First-principles data

- alpha-cristobalite SiO2 (101) surface carrying 4.9 × 10¹⁴ NH2/cm², band of the scissor of NH2 bonded to Si (the higher in wavenumber of 2 such; 4 modes per cell), 1.6 nm² surface cell: r2SCAN+rVV10 (remark: not checked against measurements; one of several forms of this termination) infrared intensity per cell for polarization perpendicular to the surface 120 km/mol
- clean Si(001)-(2×1) surface, band of the antisymmetric Si-Cl stretch of Cl bonded to Si (one mode per cell) at the reacting site after the step SiCl2(g) → SiCl2* (at the two atoms of one dimer (bare Si and bare Si)), 2.4 nm² surface cell: r2SCAN+rVV10 (remark: not checked against measurements; this method's intensities are noisy on Si and Ge, and weak ones by twofold or more; the product may have lower forms) infrared intensity per cell for polarization perpendicular to the surface 0.0 km/mol
- β-Si3N4(0001) covered with NH2 (6.0 nm⁻²) and NH (6.0 nm⁻²), band of the bend of CH bonded to two C and Hf (the 4th highest in wavenumber of 5 such; 5 modes per cell) at the reacting site after the step N-H* + Hf(MeCp)2Me(OMe) → N-Hf(MeCp)2(OMe)* + CH4, 1.5 nm² surface cell: GGA-PBEsol (remark: not checked against measurements; the product may have lower forms) infrared intensity per cell for polarization perpendicular to the surface 26 km/mol
- m-HfO2(-111) surface without adsorbates, band of the antisymmetric Hf-O stretch of O bonded to three Hf (mixed with the skeletal bend at Hf bonded to seven O; one mode per cell) at the reacting site after the step HfCl4 → HfCl3* + Cl*, 1.3 nm² surface cell: rev-vdW-DF2 (remark: not checked against measurements; the product may have lower forms) infrared intensity per cell for polarization perpendicular to the surface 76 km/mol
- AlN(10-10), with one NH2 on each top Al and one H on each top N, band of the rock of CH2 bonded to C and N (mixed with the rock of CH3 bonded to C; the lower in wavenumber of 2 such; one mode per cell) at the reacting site after the step N-H* + Hf(NEtMe)4 → N-Hf(NEtMe)3* + HNEtMe, 0.9 nm² cell: r2SCAN+rVV10 (remark: not checked against measurements; noisy force constants; the product may have lower forms) infrared intensity per cell for polarization perpendicular to the surface 5.5 km/mol
- (OH + H)/Ge(100)-(2×1) with one pair on every dimer and all pairs oriented alike along the row, band of the skeletal bend at N bonded to two C and Hf (mixed with the skeletal bend at Hf bonded to three N and O; rock of CH3 bonded to C; 2 modes per cell) at the reacting site after the step O-H* + Hf(NEtMe)4 → O-Hf(NEtMe)3* + HNEtMe, 1.3 nm² surface cell: r2SCAN+rVV10 (remark: not checked against measurements; this method's intensities are noisy on Si and Ge, and weak ones by twofold or more; the product may have lower forms) infrared intensity per cell for polarization perpendicular to the surface 3.5 km/mol